Calculated properties

bare TiN(100), MoOCl4 adsorbed on a full inhibitor layer of pyridine (bound by pyridine → C5H4N* + ½ H2; 4.5 per nm²), 1.78 nm² cell, gas at 10 Pa by transition-state theory on r2SCAN+rVV10 (remark: not checked against measurements; each molecule is taken to wait as the bound ion; the adsorbed precursor is ionized, so this holds only at about one per cell; with estimated vibrations) => log10 θ_eq of the intact molecule at 400 °C, neglecting reactions 0.0
amorphous Al2O3 with 7.2 OH/nm², MoF6 adsorbed on a full inhibitor layer of (dimethylamino)trimethylsilane (bound by SiMe3(NMe2) + H* → SiC3H9* + C2H7N; 2.7 per nm²), less one molecule per cell,, 1.11 nm² cell, gas at 10 Pa by transition-state theory on r2SCAN+rVV10 (remark: not checked against measurements; one patch of a glass that a learned potential made; the slab has a lower form; with estimated vibrations) => log10 θ_eq of the intact molecule at 400 °C, neglecting reactions -6.2
amorphous HfO2 with 6.7 OH/nm², tetrakis(dimethylamido)hafnium adsorbed on a full inhibitor layer of butylphosphonic acid (bound by BuPO3H2 + OH* → PC4H10O3* + H2O; 3.3 per nm²), less one molecule per cell,, 1.19 nm² cell, gas at 10 Pa by transition-state theory on rev-vdW-DF2//r2SCAN+rVV10 (remark: not checked against measurements; one patch of a glass that a learned potential made; with estimated vibrations) => log10 θ_eq of the intact molecule at 250 °C, neglecting reactions -6.7
clean (110) facet of Mo, MoO2Cl2 adsorbed on a full inhibitor layer of hexanethiol (bound by HexSH → C6H13* + S* + ½ H2; 2.6 per nm²), less one molecule per cell,, 1.54 nm² cell, gas at 10 Pa by transition-state theory on r2SCAN+rVV10 (remark: not checked against measurements; the inhibitors move aside, over an unknown barrier; with estimated vibrations) => log10 θ_eq of the intact molecule at 400 °C, neglecting reactions 0.0
amorphous SiO2 with 4.1 OH/nm², bis(cyclopentadienyl)cobalt adsorbed on a full inhibitor layer of acetic acid (bound by AcOH + OH* → C2H3O2* + H2O; 3.4 per nm²), 1.45 nm² cell, gas at 10 Pa by transition-state theory on r2SCAN+rVV10 (remark: not checked against measurements; one patch of a glass that a learned potential made; the slab has a lower form; with estimated vibrations) => log10 θ_eq of the intact molecule at 250 °C, neglecting reactions -7.2
amorphous Si3N4 with 4.3×10¹⁴ cm⁻² NH2 and 4.3×10¹⁴ cm⁻² NH, tris(cyclopentadienyl)lanthanum adsorbed, 1.16 nm² cell, gas at 10 Pa by transition-state theory on ωB97M-V//r2SCAN+rVV10 (remark: not checked against measurements; one patch of a glass that a learned potential made; the slab has a lower form) => log10 θ_eq of the intact molecule at 250 °C, neglecting reactions -0.1
clean (0001) facet of Ru, HfI4 adsorbed on a full inhibitor layer of butanal (bound by butanal → C4H7O* + ½ H2; 3.8 per nm²), 1.57 nm² cell, gas at 10 Pa by transition-state theory on rev-vdW-DF2//r2SCAN+rVV10 (remark: not checked against measurements; it binds more strongly between the inhibitors; with estimated vibrations) => log10 θ_eq of the intact molecule at 250 °C, neglecting reactions -9.7
clean (110) facet of W, bis(tert-butylimido)bis(dimethylamido)molybdenum adsorbed on a full inhibitor layer of pyridine (bound by pyridine → C5H4N* + ½ H2; 4.7 per nm²), 1.48 nm² cell, gas at 10 Pa by transition-state theory on optB88-vdW//r2SCAN+rVV10 (remark: not checked against measurements; with estimated vibrations) => log10 θ_eq of the intact molecule at 250 °C, neglecting reactions -7.4
clean (111) facet of Cu, pyridine adsorbed, 0.88 nm² cell, gas at 10 Pa by transition-state theory on optB88-vdW//r2SCAN+rVV10 (remark: not checked against measurements) => log10 θ_eq of the intact molecule at 250 °C, neglecting reactions -5.0
native oxide of tungsten, modeled as amorphous WO3 with 4.1 OH per nm², tricarbonyl(trimethylenemethane)ruthenium adsorbed on a full inhibitor layer of butylphosphonic acid (bound by BuPO3H2 + OH* → PC4H10O3* + H2O; 1.4 per nm²), 1.46 nm² cell, gas at 10 Pa by transition-state theory on r2SCAN+rVV10 (remark: not checked against measurements; one patch of a glass that a learned potential made; with estimated vibrations) => log10 θ_eq of the intact molecule at 250 °C, neglecting reactions -7.3